Simulation summary

compound	symmetry	case	method	remark	electron affinity χ [eV]
BaAsF(010)	C2/m, #12	6.7 Å thick film	DFT-PBEsol	-	2.36
GaIn₂AsSb₂(100)	I4̄m2, #119	8.8 Å thick film	mBEEF	-	4.13
cesium beryllium phosphide Cs₄BeP₂	R3̄m, #166	(101̄0) surface, 5.2 Å thick film	DFT-r2SCAN	doubtful: two programs disagree under PBEsol	1.00
aluminum selenide	-	(110) slab, approximately 7 Å thick, with Te on the outermost Se sites	DFT (LDA)	-	4.05
barium cadmium phosphide Ba₂CdP₂	Cmc2₁, #36	(100) surface, 8.9 Å thick film	DFT-HSE06	-	2.36
Zn₃Mg₂Se₂Te₃(112̄0)	R3m, #160	8.5 Å thick film	DFT-r2SCAN	-	3.31
Al₂BAs₃(010)	Imm2, #44	11.4 Å thick film	DFT-HSE06	-	3.78
rubidium potassium phosphide RbK₅P₂	P3m1, #156	(112̄0) surface, 14.1 Å thick film	DFT-HSE06	-	1.94
PtSSe	R3̄m, #166	2D sheet, 4-layer	r2SCAN+rVV10	-	5.23
hafnium zirconium selenide HfZr₄Se₁₀	C2/m, #12	2D sheet, 2-layer	r2SCAN+D3(BJ)	-	5.16
lanthanum platinum bismuthide(112̄0)	P6₃mc, #186	9.4 Å thick film	DFT-r2SCAN	-	3.55
strontium calcium silver arsenide SrCaAg₂As₂	P3̄m1, #164	(112̄0) surface, 11.1 Å thick film	MS1	-	3.58
lutetium(III) telluride(001)	Fddd, #70	12.6 Å thick film	DFT-r2SCAN	-	3.78
scheelite-type calcium molybdate(001)	-	8.5 Å thick film	DFT (LDA)	-	4.44
SrCF(010)	C2/m, #12	4.1 Å thick film	vdW-DF3-opt1	-	1.75
actinium lanthanum sulfide AcLaS₄	-	(010) slab, ~8 Å thick, indexed on the ordered crystal's axes, outermost Ac replaced by Y	DFT-PBEsol	-	3.45
yttrium copper oxide YCuO₃	Pnma, #62	(100) surface, 6.2 Å thick film	DFT-r2SCAN	-	5.61
yttrium tantalate(100)	Pmn2₁, #31	3.5 Å thick film	DFT-r2SCAN	-	1.97
magnesium zinc selenide MgZnSe₂	Pmn2₁, #31	(100) surface, 8.2 Å thick film	DFT-HSE06	-	3.30
cobalt(III) chloride	P3̄1m, #162	2D sheet, 4-layer	MGGAC	-	5.54
CdMg₂S₂Se(100)	Cmc2₁, #36	6.2 Å thick film	r2SCAN+D4	-	3.09
Al₂B₂N₃As(010)	Cm, #8	5.3 Å thick film	DFT-r2SCAN	-	3.68
Sb₂SSe₂	R3m, #160	2D sheet, 1L	HSE06+D3	doubtful	5.02
magnesium tantalum nitride MgTaN₂	I4₁/amd, #141	(101) surface, 3.8 Å thick film	DFT-r2SCAN	-	3.01